DFT results

1. tetragonal Ba2 Fe3 O8(110) (No. 121): r²SCAN (remark: may be polar) surface energy 0.71 J/m2
2. Co3NiAlSi3 (P1), (112) surface, no spin: r²SCAN surface energy 2.27 J/m2
3. tetragonal B2 Co5 Si1(105) (No. 140): r²SCAN surface energy 2.56 J/m2
4. tetragonal Ba1 Co8 Ru1 Si4(100) (No. 140): r²SCAN (remark: perhaps lowered by a distortion) surface energy 1.71 J/m2
5. tetragonal Cd4 Na3 S8 V1(110) (No. 81): r2SCAN+rVV10 surface energy 0.46 J/m2
6. cubic Co2 Fe1 Si1(331) (No. 225): r²SCAN surface energy 2.60 J/m2
7. cubic Ag1 Cr4 In1 Se8(110) (No. 216): r²SCAN surface energy 0.82 J/m2
8. monoclinic Ge1 S1 Se2(110) (No. 9): r²SCAN surface energy 0.30 J/m2
9. orthorhombic N3 Pa1 Ti1(021) (No. 62): r²SCAN surface energy 1.67 J/m2
10. monoclinic As1 O5 V1(010) (No. 9): r²SCAN surface energy 0.30 J/m2
11. cubic Pt1 Sc1 Zn2(311) (No. 225): r²SCAN surface energy 1.53 J/m2
12. orthorhombic Be3 P4 Zn3(012) (No. 25): r²SCAN surface energy 0.46 J/m2